Calculated properties

## the gas-phase dissociative ionization e⁻ + Ti(NH2)(NMe2) → Ti(NMe2)⁺ + NH2 + 2 e⁻
PBE0-D3(BJ)//ωB97X-D3(BJ) results
remark: not checked against measurements; a structure keeps a stray imaginary mode
thermochemical threshold E_th(0 K): 9.86 eV

## amorphous form of InGaZnO4, In atom (bonded to 6 O; to 5 O without the defect; 3.86 Å from the defect) at interstitial H (charge -1; as H on metal; nearest metals In at 1.7 Å, Ga at 1.9 Å, Ga at 2.9 Å, In at 3.4 Å and In at 3.5 Å)
DFT (r2SCAN) results
remark: not checked against measurements; a learned potential made the glass; usually not the lowest form at this charge; without the cell's charged background, about 0.2 eV higher per unit of positive charge; with the core hole its sign may differ
initial-state In 1s core-level shift (CLS) from the mean In binding energy in the defect-free film: -0.55 eV
initial-state In 1s core-level binding energy shift relative to the same atom in the defect-free structure: -0.15 eV

## a free-standing (111) film of 5 cation layers cut from cubic (fluorite, Fm-3m) CeO2, with 5 H2O taken up on each face per 51 Å² cell
r2SCAN on r2SCAN+rVV10 geometries results
remark: not checked against measurements; some molecules are loosely bound and turn easily; sensitive to the arrangement of H
absolute vacuum-level difference between the two surfaces: 0.00 eV

## amorphous mixed oxide of indium, gallium and zinc in the atomic proportions 2:1:1, O atom (neighbours Ga at 2.01 Å (which has 4 O), In at 2.14 Å (6 O), In at 2.23 Å (5 O), In at 2.35 Å (6 O); 2.87 Å from the defect) at an O vacancy (charge +1; the missing O was bonded to 1 In, 1 Ga and 1 Zn; nearest metals Ga at 1.8 Å, In at 2.3 Å, Zn at 2.6 Å, Ga at 3.4 Å and Zn at 3.5 Å)
LAK on r2SCAN geometries results
remark: not checked against measurements; a learned potential made the glass; it may ionize in a larger cell; this form is never the stable one in HSE06
isotropic component of the ¹⁷O hyperfine tensor: -60.9 MHz
smallest-magnitude principal value of the ¹⁷O hyperfine tensor: -53.2 MHz
principal value of A(¹⁷O) with the second-largest magnitude: -53.4 MHz
largest-magnitude principal value of the ¹⁷O hyperfine tensor: -76.0 MHz

## amorphous mixed oxide of indium, gallium and zinc in the atomic proportions 1:1:4, Zn atom (bonded to 4 O; 3.69 Å from the defect) at interstitial H (charge -1; as a hydroxyl; nearest metals Zn at 2.3 Å, In at 2.6 Å, Ga at 2.7 Å, In at 2.8 Å and Ga at 2.8 Å)
DFT (r2SCAN) results
remark: not checked against measurements; a learned potential made the glass; it may ionize in a larger cell; metals trap two of the electrons, and in HSE06 such forms are almost never as stable as charge +1; without the cell's charged background, about 0.2 eV higher per unit of positive charge; with the core hole its sign may differ
initial-state Zn 1s core-level shift (CLS) from the mean Zn binding energy in the defect-free film: 0.10 eV
initial-state Zn 1s core-level binding energy shift relative to the same atom in the defect-free structure: 0.07 eV

## hydroxylated α-cristobalite SiO2(101) surface with a single-silanol density of 4.9 OH/nm², etch step (*O)2SiF2 + HF(g) + H2O(g) → (*O)SiF3 + *OH + H2O(g) (HF breaking the Si-O back bond, with H2O as the proton's relay; once the site has reacted with 1 HF), 1.63 nm² slab cell
transition-state theory on ωB97M-V//r2SCAN+rVV10 with a CCSD(T) cluster correction results
remark: r2SCAN+rVV10 missed its lab check on barriers; the products lie above the transition state; the saddle may be that of another motion
log10 k_ads→TS (s⁻¹) at 25 °C, adsorbed state as reactant: -0.6
log10 k_ads→TS (s⁻¹) at 250 °C, adsorbed state as reactant: 5.1
log10 k_ads→TS (s⁻¹) at 600 °C, adsorbed state as reactant: 8.2

## B3 aluminium antimonide, Al-site Zn, q = -1, n_def = 1 × 10²⁰ cm⁻³, no scattering by free carriers
HSE06 (partly with r2SCAN force constants) + T-matrix and Boltzmann transport results
remark: the same calculation in r2SCAN missed its lab check on dopants that give free carriers; the defect's scattering is probably a little low
average phonon-defect scattering rate at 0.5 THz due to force-constant changes only: 0.0038 ns⁻¹
average phonon-defect scattering rate at 1 THz due to force-constant changes only: 0.077 ns⁻¹
average phonon-defect scattering rate at 1.5 THz due to force-constant changes only: 1.2 ns⁻¹
average phonon-defect scattering rate at 2 THz due to force-constant changes only: 10 ns⁻¹
average phonon-defect scattering rate at 3 THz due to force-constant changes only: 13 ns⁻¹

## As in place of one Si atom 2.7 Å below the Si-terminated hexagonal MoSi2(10-11) surface
r2SCAN+rVV10 on rescaled rev-vdW-DF2 geometries results
remark: the same calculation in rev-vdW-DF2 missed its lab check on pure metals
formation energy of substitutional As at the Si site relative to AsH3(g) − 3/2 H2(g) and Si(s): 0.17 eV
ΔE_seg (this site minus the equivalent site at 4.5 Å depth): -0.12 eV

## gas-phase reaction Cr(CO)5(N2) → Cr(CO)4(N2) + CO
a collision-limit estimate on PBE0-D3(BJ) results
remark: not checked against measurements
upper-limit estimate of log10(k_∞ / s⁻¹) at T = 200 °C: -0.3
upper-limit estimate of log10(k_∞ / s⁻¹) at T = 300 °C: 3.0
upper-limit estimate of log10(k_∞ / s⁻¹) at T = 400 °C: 5.4

## elementary step *Al(CH3) + *H → *Al + *CH4 over Rh(111)
rev-vdW-DF2 results
transition-state Al–C bond length for the bond being broken: 2.15 Å
C–H distance in the transition state, forming bond: 1.46 Å
ν_imag of the transition state (magnitude, slab frozen): 1224 cm-1
net Bader charge of the adsorbate at the transition state: 1.37 e
ΔZPE‡ (forward): -0.02 eV

## amorphous mixed oxide of indium, gallium and zinc in the atomic proportions 5:1:3, O atom (bonded to 2 In and 1 Ga; 2.86 Å from the defect) at interstitial H (charge -1; as H on metal; nearest metals In at 2.0 Å, In at 2.1 Å, In at 2.3 Å, Zn at 2.8 Å and Ga at 3.4 Å)
DFT (r2SCAN) results
remark: such values missed their lab check; a learned potential made the glass; usually not the lowest form at this charge
C_Q (e²qQ/h) of ¹⁷O: 5.34 MHz
quadrupolar asymmetry: 0.51

## RuCp2 adsorbed on bare bixbyite Y2O3(111), non-dissociative adsorption, θ = 0.52 nm⁻²
r2SCAN+rVV10 results
Q_Bader(adsorbate), net: -0.01 e
vacuum level shift upon adsorption: -0.54 eV